Computed values

When Zr_Si in alpha-Si3N4 [P31c] (on the 6c site with 4 N neighbours at a mean 1.74 Å) is calculated with r2SCAN with HSE06 band edges (remark: less sure for a partly filled d or f shell; an unsure finite-size correction; the carriers may be the host's own; a charge may not be stable; the host's gap may be too narrow), the trap level Et − Ev (3-/-) is 5.64 eV and the trap depth Ec − Et (3-/-) is 0.50 eV.
We ran B2GP-PLYP-D3(BJ)//ωB97X-D3(BJ) on the gas-phase dissociation SiMeBr3 → SiMeBr2 + Br (remark: not checked against measurements) and found that its bond dissociation energy (BDE) at 0 K is 3.91 eV.